Calculated properties

HfTi$_{3}$N in Pmn2$_{1}$, orthorhombic by r2SCAN -> volume per atom 15.6 Å³/atom
SiAs in R3m by r2SCAN -> E$_{f}$ -0.11 eV atom⁻¹
Tb$_{3}$Ni$_{6}$Sn$_{5}$ in Immm, orthorhombic by r2SCAN -> E$_{f}$ -0.52 eV atom⁻¹
LiAlTiO$_{4}$ (2 1 0) in P4$_{3}$22, tetragonal by r2SCAN -> surface energy σ 1.46 J m-2
cubic ZrO2 in Fm-3m, (331) surface by r2SCAN -> surface energy σ 1.23 J m-2 [experimental value: ZrO2 (monoclinic, P21/c): mean surface energy 2.9 J/m² (surface enthalpy, hydrated surface, averaged over facets, calorimetry on nanoparticles)]
MgTi4Co5 in R-3m, no spin by r2SCAN -> E$_{f}$ -0.20 eV atom⁻¹
GeSb$_{4}$Se$_{4}$ in P$\bar{3}$m1, trigonal by optB86b-vdW -> E$_{f}$ -0.19 eV atom⁻¹
HfTiNi2H6 in Amm2 by r2SCAN -> E$_{f}$ -0.39 eV atom⁻¹
beta-tellurium(VI) oxide by r2SCAN -> magnetization M 0.00 μB per atom
MnFe$_{4}$Ge$_{3}$ in Pm, monoclinic by r2SCAN -> mass density 7.88 g cm⁻³, energy relative to competing phases 84 meV/atom, cohesive energy E$_{c}$ 4.20 eV atom⁻¹, DOS(E$_{F}$) 0.40 per eV per atom
erbium orthotantalate in C2/c, monoclinic by HSE06 (remark: 4f levels left out) -> calculated smallest direct band-gap energy E$_{g}$,dir 5.91 eV
Ag$_{2}$NiCl$_{4}$ in Imma, orthorhombic by HSE06 -> calculated smallest direct band-gap energy E$_{g}$,dir 3.04 eV, mass density 4.26 g cm⁻³, energy relative to competing phases 37 meV/atom
LaIrO$_{5}$ in P$\bar{1}$, triclinic by r2SCAN -> E$_{f}$ -1.65 eV atom⁻¹
barium copper sulfide fluoride in P4/nmm, tetragonal by AFQMC on cohesion (against r2SCAN) -> cohesive energy correction ΔE$_{coh}$ from AFQMC -0.11 eV atom⁻¹
YAl$_{3}$N$_{4}$ (1 1 0) in P$\bar{4}$3m, cubic by r2SCAN -> E$_{vac}$ − E$_{VBM}$ 5.20 eV
Ba5(BO3)3Cl in C2221 by PBE0 -> E$_{f}$ -2.93 eV atom⁻¹